Simulation summary

Compound  Functional  Distance to the nearest Rh atom (at its lowest site) [Å]  Height above the clean surface's outermost atom (at its lowest site) [Å]  Bader charge (at its lowest site) [e]  Magnitude of its Hirshfeld spin moment (at its lowest site) [μB]  Energy in the hcp hollow less that in the fcc hollow [eV]
a single Ag adatom on Rh(111) under 3% of biaxial compression  DFT-PBEsol  2.68  2.21  0.15  0.00  0.022